Calculated properties

formula  symmetry  system  functional  remark  result
intermetallic Cu2PtIn  No. 139  -  r2SCAN  -  ρλ along the c-axis 7.405 10⁻¹⁶ Ω m²
NiSiO3  No. 148  -  rigid-ion Morse (force field)  -  atomic volume 9 Å³ per atom
LaScTe  P4/nmm  -  PBEsol  -  single-crystal elastic constant C44 28.45 GPa; direction-averaged Drude plasma frequency 2.921 eV; Drude ħω_p (ab-plane component) 3.192 eV; intraband plasma energy for polarisation parallel to the c axis 2.288 eV; product of resistivity and electron mean free path, averaged over directions 21.08 10⁻¹⁶ Ω m²; ρ0λ within the basal plane 18.24 10⁻¹⁶ Ω m²
HfSi5C6  No. 146  -  GFN1-xTB (tight binding)  -  lowest optical-branch frequency at the BZ center (negative for an imaginary mode) 121.2 cm-1
Sr2As2O2Se3  C2/m  -  r2SCAN  doubtful  electron effective mass 0.32 m₀
intermetallic PdNi2Zn  No. 123  -  rMS-RPBEl  -  magnetization M 0.3 μB per atom
HfRh2Cu  Fm-3m  -  optB86b-vdW  -  calculated VBM–CBM gap 0.0 eV
intermetallic YAu2Al3  No. 191  -  r2SCAN+SOC  -  atomic volume 18 Å³ per atom
intermetallic SrMgZn4  No. 191  -  r2SCAN+SOC  -  density of electronic states g(E) within roughly 0.2 eV on either side of the Fermi level 0.351 states/eV per atom
intermetallic YCu3Al2  No. 191  -  r2SCAN  -  calculated VBM–CBM gap 0.0 eV
intermetallic TaMo5  No. 10  -1% uniaxial strain along [100]  PBEsol  doubtful: it relaxed to a cell whose proportions differ from the given one's by over 8%  atomic volume 16 Å³ per atom
LaAgCdAs2  P3m1  -  PBEsol  -  compression modulus 74 GPa
potassium aluminum phosphide (K3AlP2)  No. 72  +1.6% biaxial strain in the (001) plane  r2SCAN  -  distance from K to its farthest first-shell neighbor 3.898 Å; εzz (z normal to the (001) plane) -0.715 %
intermetallic LaAg3Ga  No. 107  -  PBEsol  -  ρ0λ within the basal plane 11.77 10⁻¹⁶ Ω m²; ρλ along the c-axis 12.65 10⁻¹⁶ Ω m²; Poisson's ratio (Hill) 0.417
magnesium indium oxide (MgIn2O4)  No. 11  -  HSE06  doubtful: it includes the strain energy of another functional's geometry  E_form -1.8 eV atom⁻¹
Sr2YAgS4  P2/m  -  PBEsol  -  hole conductivity effective mass (directional harmonic mean) 0.542 m₀; Voigt–Reuss–Hill shear modulus 28.64 GPa; polycrystalline Young's modulus (Hill) 74.83 GPa; Poisson's ratio (Hill) 0.306; aggregate compressional wave velocity VP 4.804 km s⁻¹